According to PBE0-D3(BJ)/SMD//B3LYP-D4, Zr-O bond breaking by aqueous H₂O₂ in the Zr(OSiH₃)₂(OH)-OSiH₃ cluster model of Zr silicate without splitting the etchant's O-O bond (extra explicit waters: 3, etchant: 1 M, path: new group binds to the metal first) (remark: this method missed its lab check; the metal has fewer neighbors than in many solids, so may react far more easily than its film; the metal may hold too few waters; ωB97M-V's barriers on metals are below measured ones; forms with a further bridge, which can be much lower, were left out) has a free energy of activation ΔG_act (25 °C, max. rise from reactants or any prior minimum) of 29.2 kJ/mol and a log10 of the reaction rate per bond in 1/s from the Eyring equation at 25 °C with 1 M etchant of 7.7.

At the PBE0-D3(BJ)/SMD//B3LYP-D4 level, the aqueous oxidation of the Si-Ge bond of Si(OH)2-Ge on an edge of a ten-atom cage cut from silicon and capped with H, as on a (100) face, with Si elsewhere (a cluster model of SiGe) by HO2⁻ (3 additional explicit water molecules, 1 M etchant, stepwise oxidation) (remark: this method missed its lab check; ωB97M-V's barriers for Ge and SiGe are far above those from measured etch rates) shows a free energy of activation ΔG_act (25 °C, max. rise from reactants or any prior minimum) of 50.1 kJ/mol and a log10 of the reaction rate per bond in 1/s from the Eyring equation at 25 °C with 1 M etchant of 4.0.

At the ωB97M-V/C-PCM//B3LYP-D4 level, Si-N bond breaking by H2O, with assistance from H₃PO₄, in the water-solvated SiF₃-NHSi(CH₃)₃ cluster model of SiCN (3 additional explicit water molecules, 1 M etchant, associative mechanism) (remark: this method missed its lab check; ωB97M-V's Si-N barriers are far below those from measured etch rates) shows a free energy of activation ΔG_act (25 °C, max. rise from reactants or any prior minimum) of 67.1 kJ/mol and a log10 of the reaction rate per bond in 1/s from the Eyring equation at 25 °C with 1 M etchant of 1.0.

According to ωB97M-V/SMD//B3LYP-D4, Ge–Si bond oxidation by aqueous H₂O₂/HCl in the Ge(SiH₃)₂(OH)-SiH₃ cluster model of SiGe (3 extra waters included explicitly, relative to the preassociated etchant at 1 M, multistep oxidation path) (remark: this method missed its lab check; ωB97M-V's barriers for Ge and SiGe are far above those from measured etch rates) has a free energy of activation ΔG_act (25 °C, max. rise from reactants or any prior minimum) of 81.9 kJ/mol and a lg(k/s⁻¹) per bond from Eyring theory at 25 °C and c(preassociated etchant) = 1 mol/L of -1.6.

At the r2SCAN-D4/SMD//B3LYP-D4 level, the aqueous oxidation of the Ge-Si bond of Ge(OH)3-SiH3 (a cluster model of SiGe) by H2O2 with F⁻ (3 further explicit waters, etchant at 1 mol/L, its parts already together, an alternative to the lowest path found, multistep oxidation) (remark: this method missed its lab check; ωB97M-V's barriers for Ge and SiGe are far above those from measured etch rates) shows a free energy of activation ΔG_act (25 °C, max. rise from reactants or any prior minimum) of 51.8 kJ/mol.

According to r2SCAN-D4/SMD//B3LYP-D4, the aqueous-phase germanium–silicon bond oxidation of GeH₂(OH)-SiH₃ (a model cluster for SiGe) with H₂O₂ as the oxidant and F⁻ present (3 extra waters included explicitly, relative to the preassociated etchant at 1 M, multistep oxidation path) (remark: this method missed its lab check; ωB97M-V's barriers for Ge and SiGe are far above those from measured etch rates) has a free energy of activation ΔG_act (25 °C, max. rise from reactants or any prior minimum) of 57.9 kJ/mol and a lg(k/s⁻¹) per bond from Eyring theory at 25 °C and c(preassociated etchant) = 1 mol/L of 2.6.

According to r2SCAN-D4/SMD//B3LYP-D4, the aqueous oxidation of the Si-Si bond of SiH(OSiH3)(SiH3)-SiH3 (a cluster model of silicon's native oxide) by H2SO5 (3 extra explicit water molecules, etchant 1 M with components pre-complexed, non-lowest alternative, concerted one-step oxidation) (remark: this method missed its lab check) has a free energy of activation ΔG_act (25 °C, max. rise from reactants or any prior minimum) of 70.2 kJ/mol.

According to LC-ωPBE-D3(BJ)/SMD//B3LYP-D4, low-k OSG Si-C scission by 2 HF (aqueous, cluster model Si(OH)₂F-CH₃) (associative route in 1 M pre-associated etchant with 3 extra explicit solvent waters, an alternative to the lowest-lying route located) (remark: this method missed its lab check) has a free energy of activation ΔG_act (25 °C, max. rise from reactants or any prior minimum) of 156.1 kJ/mol.

According to LC-ωPBE-D3(BJ)/SMD//B3LYP-D4, Si–N bond cleavage by aqueous HF₂⁻ in the silicon nitride cluster model Si(NH₂)₃-NH₂ (with 1 additional explicit H₂O, etchant 1 mol/L, alternative associative mechanism, not the lowest-barrier path found) (remark: this method missed its lab check; with so few waters the barrier may be far off; ωB97M-V's Si-N barriers are far below those from measured etch rates) has a free energy of activation ΔG_act (25 °C, max. rise from reactants or any prior minimum) of 61.5 kJ/mol.

At the PBE0-D3(BJ)/SMD//B3LYP-D4 level, the attack of H₃PO₄(aq) that breaks the Si–N bond of Si(NH₂)₂(OH)-NHSiH₃ (a cluster representing silicon nitride) (3 additional explicit water molecules, 1 M etchant, associative mechanism, second alternative to the lowest pathway found) (remark: this method missed its lab check; ωB97M-V's Si-N barriers are far below those from measured etch rates) shows a free energy of activation ΔG_act (25 °C, max. rise from reactants or any prior minimum) of 51.1 kJ/mol.

According to LC-ωPBE-D3(BJ)/SMD//B3LYP-D4, Si–Si bond scission by aqueous OH⁻ in Si(OH)₃-Si(SiH₃)(GeH₃)₂ (SiGe cluster model) (3 additional explicit water molecules, 1 M etchant, associative mechanism) (remark: this method missed its lab check) has a free energy of activation ΔG_act (25 °C, max. rise from reactants or any prior minimum) of 54.4 kJ/mol and a log10 of the reaction rate per bond in 1/s from the Eyring equation at 25 °C with 1 M etchant of 3.3.

According to DLPNO-CCSD(T)/CBS//B3LYP-D4 plus ωB97M-V/SMD solvation, the aqueous cleavage of the Si-H bond of SiH2(NH2)-H (a cluster model of hydrogen-rich nitride or polysilazane) by HF (extra explicit waters: 3, etchant: 1 M, mechanism: associative, path: alternative to the lowest found) (remark: this method missed its lab check) has a free energy of activation ΔG_act (25 °C, max. rise from reactants or any prior minimum) of 120.1 kJ/mol.

At the PBE0-D3(BJ)/SMD//B3LYP-D4 level, H₂SO₄ attack on a WO₂(OH)-OWO₂OH cluster representing WO₃ with W–O bond rupture in aqueous medium (microsolvated by 3 additional H2O, c(preassociated etchant) = 1 mol/L, entering ligand first adds to the metal center) (remark: this method missed its lab check; the metal has fewer neighbors than in many solids, so may react far more easily than its film; the metal may hold too few waters; ωB97M-V's barriers on metals are below measured ones; forms with a further bridge, which can be much lower, were left out) shows a free energy of activation ΔG_act (25 °C, max. rise from reactants or any prior minimum) of 34.8 kJ/mol and a lg(k/s⁻¹) per bond from Eyring theory at 25 °C and c(preassociated etchant) = 1 mol/L of 6.7.

According to ωB97M-V/SMD//B3LYP-D4, H₃O⁺-assisted hydrolysis of the Ti–N bond of TiF₃-NH₂ (a model cluster for the oxidized titanium nitride surface) in water (hydrolytic pathway, 1 M etchant, 3 added explicit waters) (remark: this method missed its lab check; the metal has fewer neighbors than in many solids, so may react far more easily than its film; the metal may hold too few waters; ωB97M-V's barriers on metals are below measured ones) has a free energy of activation ΔG_act (25 °C, max. rise from reactants or any prior minimum) of 60.5 kJ/mol and a log10 of the reaction rate per bond in 1/s from the Eyring equation at 25 °C with 1 M etchant of 2.2.

According to r2SCAN-D4/SMD//B3LYP-D4, Si–N bond cleavage by H₃PO₄ together with H₃O⁺ in the silicon nitride cluster model SiF₃-N(SiH₃)₂ in aqueous solution (associative reaction path, 1 M etchant as a preformed complex, 3 added explicit waters) (remark: this method missed its lab check; ωB97M-V's Si-N barriers are far below those from measured etch rates) has a free energy of activation ΔG_act (25 °C, max. rise from reactants or any prior minimum) of 43.0 kJ/mol and a lg(k/s⁻¹) per bond from Eyring theory at 25 °C and c(preassociated etchant) = 1 mol/L of 5.3.

According to LC-ωPBE-D3(BJ)/SMD//B3LYP-D4, the aqueous cleavage of the In-N bond of In(OH)2(H2O)-NHIn(OH)2(H2O) (a cluster model of InN) by water (3 further explicit waters, in pure water, hydrolysis) (remark: this method missed its lab check; the metal has fewer neighbors than in many solids, so may react far more easily than its film; the metal may hold too few waters; ωB97M-V's barriers on metals are below measured ones; forms with a further bridge, which can be much lower, were left out) has a free energy of activation ΔG_act (25 °C, max. rise from reactants or any prior minimum) of 56.9 kJ/mol and a log₁₀(k_TST/s⁻¹) per bond (pure H₂O, 25 °C) of 2.8.

At the ωB97M-V/C-PCM//B3LYP-D4 level, the aqueous cleavage of the Ga-O bond of Ga(OH)2(H2O)-OSn(OH)3 (a cluster model of an oxide of In, Ga, Zn or Sn, such as IGZO or ITO) by HF2⁻ (extra explicit waters: 3, etchant: 1 M, path: new group binds to the metal first) (remark: this method missed its lab check; the metal has fewer neighbors than in many solids, so may react far more easily than its film; the metal may hold too few waters; ωB97M-V's barriers on metals are below measured ones; forms with a further bridge, which can be much lower, were left out) shows a free energy of activation ΔG_act (25 °C, max. rise from reactants or any prior minimum) of 39.1 kJ/mol and a log10 of the reaction rate per bond in 1/s from the Eyring equation at 25 °C with 1 M etchant of 6.0.

At the ωB97M-V/SMD//B3LYP-D4 level, HCl attack on a Cd(OH)(H₂O)₂-SeH cluster representing CdSe with Cd–Se bond rupture in aqueous medium (microsolvated by 3 additional H2O, c(preassociated etchant) = 1 mol/L, entering ligand first adds to the metal center) (remark: this method missed its lab check; the metal has fewer neighbors than in many solids, so may react far more easily than its film; the metal may hold too few waters; ωB97M-V's barriers on metals are below measured ones) shows a free energy of activation ΔG_act (25 °C, max. rise from reactants or any prior minimum) of 47.8 kJ/mol and a lg(k/s⁻¹) per bond from Eyring theory at 25 °C and c(preassociated etchant) = 1 mol/L of 4.4.

According to ωB97M-V/C-PCM//B3LYP-D4, silicon native-oxide cluster Si(OSiH₃)(SiH₃)₂-H: Si-H cleavage by aqueous OH⁻ with N(CH₃)₄⁺ (associative reaction path, 1 M etchant as a preformed complex, 3 added explicit waters) (remark: this method missed its lab check; rough, as its top isn't a saddle) has a free energy of activation ΔG_act (25 °C, max. rise from reactants or any prior minimum) of 34.5 kJ/mol and a lg(k/s⁻¹) per bond from Eyring theory at 25 °C and c(preassociated etchant) = 1 mol/L of 6.8.

According to ωB97M-V/C-PCM//B3LYP-D4, the aqueous oxidation of the Ge-Si bond of Ge(OH)3-SiH3 (a cluster model of SiGe) by ClO⁻ (3 further explicit waters, etchant at 1 mol/L, multistep oxidation) (remark: this method missed its lab check; only the oxidant's O transfer was searched, and its Cl transfer may be much faster; ωB97M-V's barriers for Ge and SiGe are far above those from measured etch rates) has a free energy of activation ΔG_act (25 °C, max. rise from reactants or any prior minimum) of 21.6 kJ/mol and a log10 of the reaction rate per bond in 1/s from the Eyring equation at 25 °C with 1 M etchant of 9.0.

At the ωB97M-V/SMD//B3LYP-D4 level, the aqueous cleavage of the Si-H bond of Si(SiH3)3-H (a cluster model of silicon) by HF (4 further explicit waters, etchant at 1 mol/L, an alternative to the lowest path found, direct path with no adduct) (remark: this method missed its lab check) shows a free energy of activation ΔG_act (25 °C, max. rise from reactants or any prior minimum) of 99.2 kJ/mol.

At the PBE0-D3(BJ)/SMD//B3LYP-D4 level, the cleavage of the Ge–Si bond by aqueous HF₂⁻ in the Ge(SiH₃)(OH)F-SiH₃ cluster model of SiGe (3 additional explicit water molecules, 1 M etchant, associative mechanism) (remark: this method missed its lab check; ωB97M-V's barriers for Ge and SiGe are far above those from measured etch rates) shows a free energy of activation ΔG_act (25 °C, max. rise from reactants or any prior minimum) of 142.2 kJ/mol and a log10 of the reaction rate per bond in 1/s from the Eyring equation at 25 °C with 1 M etchant of -12.1.

According to r2SCAN-D4/SMD//B3LYP-D4, the aqueous cleavage of the Ge-Ge bond of Ge(GeH₃)₂(OH)-GeH₃ (a cluster model of germanium) by HF with H₃O⁺ (associative reaction path, 1 M etchant as a preformed complex, 3 added explicit waters) (remark: this method missed its lab check; ωB97M-V's barriers for Ge and SiGe are far above those from measured etch rates) has a free energy of activation ΔG_act (25 °C, max. rise from reactants or any prior minimum) of 150.4 kJ/mol and a lg(k/s⁻¹) per bond from Eyring theory at 25 °C and c(preassociated etchant) = 1 mol/L of -13.6.

According to ωB97M-V/SMD//B3LYP-D4, the aqueous cleavage of the Si-N bond of Si(CH3)(NH2)2-NHSiH3 (a cluster model of SiCN) by H2F3⁻ (3 further explicit waters, etchant at 1 mol/L, an alternative to the lowest path found, associative path) (remark: this method missed its lab check; rough, as a constrained structure stands in for a saddle; ωB97M-V's Si-N barriers are far below those from measured etch rates) has a free energy of activation ΔG_act (25 °C, max. rise from reactants or any prior minimum) of 43.2 kJ/mol.